Computed values

When an O atom (bonded to 2 In, 1 Ga and 1 Zn at 1.94 to 2.32 Å) in amorphous InGaZnO₄ with a low mass density of 4.75 g cm⁻³ (no defects, quench #3) is calculated with LAK on r2SCAN geometries (remark: such values missed their lab check; a learned potential made the glass), the ¹⁷O quadrupole coupling C_Q (eQV_zz/h) is 1.91 MHz.